Compound, Symmetry, System, Functional, Remark, Result
ordered Si0.5Ge0.5, "F-43m, No. 216", "lattice Si atom given an initial recoil energy, individual trajectory, 144-atom cell, T = 0 K, struck atom bound to 4 Ge atoms and given 9.95 eV of kinetic energy, directed about 3° from [-1-1-1] and 68° from the direction of a bonding partner, Ge atom 4.1 Å forward along the recoil axis at a lateral offset of 2.1 Å", PBEsol on r2SCAN geometries, not checked against measurements, "highest potential energy of any trajectory frame, referenced to the ideal crystal 6.83 eV"
clean Si(111)-2×2 with adatoms, -, "band of the umbrella of SiH3 bonded to Si (one mode per cell) at the reacting site after the step SiH4(g) → SiH3* + H* (at an adatom and the nearest rest atom (bare Si and bare Si)), 1.5 nm² supercell", rev-vdW-DF2, the product may have lower forms, band position (harmonic approximation) 830 cm^-1